{"formula": "Ga1 Pd6 Sn1 Sr2", "sg": "#12", "xc": "DFT (r2SCAN)", "Re εr at 633 nm wavelength": 1.7, "imaginary dielectric function ε2(633 nm)": 17}
{"formula": "Ni5 Rh1 Zn6", "sg": "#65", "xc": "DFT (r2SCAN)", "Re εr at 633 nm wavelength": -6.9, "imaginary dielectric function ε2(633 nm)": 17}
{"formula": "Cr1 Ge1 N1 O1", "sg": "#123", "xc": "DFT (r2SCAN)", "Re εr at 633 nm wavelength": -2.4, "imaginary dielectric function ε2(633 nm)": 1.9}
{"formula": "HfGa2Al6", "sg": "C2/m", "xc": "DFT (r2SCAN)", "Re εr at 633 nm wavelength": -16, "imaginary dielectric function ε2(633 nm)": 50}
{"formula": "Ba3 Mg7 Zn4", "sg": "#12", "xc": "DFT (r2SCAN)", "Re εr at 633 nm wavelength": -12, "imaginary dielectric function ε2(633 nm)": 14}
{"formula": "Ba2 Cu15 Pd2", "sg": "#166", "xc": "DFT (r2SCAN)", "Re εr at 633 nm wavelength": -6.9, "imaginary dielectric function ε2(633 nm)": 14}
{"formula": "As2 Hf2 S1 Te1", "sg": "#44", "xc": "DFT (r2SCAN)", "Re εr at 633 nm wavelength": 5.1, "imaginary dielectric function ε2(633 nm)": 13}
{"formula": "Ag3 Al5 Sr2", "sg": "#72", "xc": "DFT (r2SCAN)", "Re εr at 633 nm wavelength": -8.5, "imaginary dielectric function ε2(633 nm)": 14}
{"formula": "NdRhGe", "sg": "Pnma", "xc": "DFT (r2SCAN)", "Re εr at 633 nm wavelength": 7.8, "imaginary dielectric function ε2(633 nm)": 16}
{"formula": "B1 Cr1 Ni1", "sg": "#12", "xc": "DFT (r2SCAN)", "Re εr at 633 nm wavelength": -2.4, "imaginary dielectric function ε2(633 nm)": 31}
{"formula": "Fe4 Pd4 Rh1", "sg": "#139", "xc": "DFT (r2SCAN)", "Re εr at 633 nm wavelength": -5.6, "imaginary dielectric function ε2(633 nm)": 33}
{"formula": "Ga6 Nb1 Zr1", "sg": "#123", "xc": "DFT (r2SCAN)", "Re εr at 633 nm wavelength": 18, "imaginary dielectric function ε2(633 nm)": 22}